{"formula": "Au2Ni2La5", "sg": "#64", "xc": "r2SCAN meta-GGA", "EFG tensor eigenvalue V_zz for Ni [×10²¹ V/m²]": -6.78, "electric field gradient asymmetry η at the nickel nucleus": 0.79, "modulus of the nickel nuclear quadrupole coupling e²Qq/h [MHz]": 26.6, "frequency of the uppermost Ni NQR line [MHz]": 14.6}
{"formula": "TiYbSbO6", "sg": "#149", "xc": "r2SCAN meta-GGA", "EFG tensor eigenvalue V_zz for Ti [×10²¹ V/m²]": 1.87, "electric field gradient asymmetry η at the titanium nucleus": 0.00, "modulus of the titanium nuclear quadrupole coupling e²Qq/h [MHz]": 11.1, "frequency of the uppermost Ti NQR line [MHz]": 2.39, "EFG tensor eigenvalue V_zz for Sb [×10²¹ V/m²]": 2.87, "electric field gradient asymmetry η at the antimony nucleus": 0.00}
{"formula": "C15H17NO3", "sg": "#4", "xc": "r2SCAN+rVV10", "EFG tensor eigenvalue V_zz for N [×10²¹ V/m²]": -8.32, "electric field gradient asymmetry η at the nitrogen nucleus": 0.07, "modulus of the nitrogen nuclear quadrupole coupling e²Qq/h [MHz]": 4.11, "frequency of the uppermost N NQR line [MHz]": 3.15}
{"formula": "Sc2Ta4C3P3", "sg": "C2/c", "xc": "r2SCAN meta-GGA", "EFG tensor eigenvalue V_zz for Sc [×10²¹ V/m²]": -1.60, "electric field gradient asymmetry η at the scandium nucleus": 0.43, "modulus of the scandium nuclear quadrupole coupling e²Qq/h [MHz]": 8.51, "frequency of the uppermost Sc NQR line [MHz]": 1.79}
{"formula": "HfPd2F8", "sg": "#12", "xc": "r2SCAN meta-GGA", "EFG tensor eigenvalue V_zz for Hf [×10²¹ V/m²]": 16.3, "electric field gradient asymmetry η at the hafnium nucleus": 0.18, "modulus of the hafnium nuclear quadrupole coupling e²Qq/h [MHz]": 1329, "frequency of the uppermost Hf NQR line [MHz]": 284}
{"formula": "SnNiCu2", "sg": "#59", "xc": "r2SCAN meta-GGA", "EFG tensor eigenvalue V_zz for Cu [×10²¹ V/m²]": 1.43, "electric field gradient asymmetry η at the copper nucleus": 0.85, "modulus of the copper nuclear quadrupole coupling e²Qq/h [MHz]": 7.60, "frequency of the uppermost Cu NQR line [MHz]": 4.23, "EFG tensor eigenvalue V_zz for Ni [×10²¹ V/m²]": -2.43, "electric field gradient asymmetry η at the nickel nucleus": 0.59}
{"formula": "Rb2GeCl4F2", "sg": "C2/m", "xc": "r2SCAN+rVV10", "EFG tensor eigenvalue V_zz for F [×10²¹ V/m²]": 15.4, "electric field gradient asymmetry η at the fluorine nucleus": 0.03}
{"formula": "MoRbCsSeS2", "sg": "#12", "xc": "r2SCAN+rVV10", "EFG tensor eigenvalue V_zz for Se [×10²¹ V/m²]": 6.46, "electric field gradient asymmetry η at the selenium nucleus": 0.64}
{"formula": "Zr2Ni2InBi", "sg": "I-42d", "xc": "r2SCAN meta-GGA", "EFG tensor eigenvalue V_zz for Bi [×10²¹ V/m²]": 6.79, "electric field gradient asymmetry η at the bismuth nucleus": 0.00, "modulus of the bismuth nuclear quadrupole coupling e²Qq/h [MHz]": 69.3, "frequency of the uppermost Bi NQR line [MHz]": 11.5}
{"formula": "Rh4GeAs3", "sg": "#6", "xc": "r2SCAN meta-GGA", "EFG tensor eigenvalue V_zz for Ge [×10²¹ V/m²]": 9.10, "electric field gradient asymmetry η at the germanium nucleus": 0.80, "modulus of the germanium nuclear quadrupole coupling e²Qq/h [MHz]": 43.1, "frequency of the uppermost Ge NQR line [MHz]": 6.80}
{"formula": "Pu4LiO12", "sg": "#2", "xc": "r2SCAN+U", "EFG tensor eigenvalue V_zz for Li [×10²¹ V/m²]": -0.36, "electric field gradient asymmetry η at the lithium nucleus": 0.62, "modulus of the lithium nuclear quadrupole coupling e²Qq/h [MHz]": 0.351, "frequency of the uppermost Li NQR line [MHz]": 0.186}
{"formula": "NiCo2ScC", "sg": "#123", "xc": "r2SCAN meta-GGA", "EFG tensor eigenvalue V_zz for Sc [×10²¹ V/m²]": -0.48, "electric field gradient asymmetry η at the scandium nucleus": 0.00, "modulus of the scandium nuclear quadrupole coupling e²Qq/h [MHz]": 2.57, "frequency of the uppermost Sc NQR line [MHz]": 0.551, "EFG tensor eigenvalue V_zz for Co [×10²¹ V/m²]": 4.38, "electric field gradient asymmetry η at the cobalt nucleus": 0.36}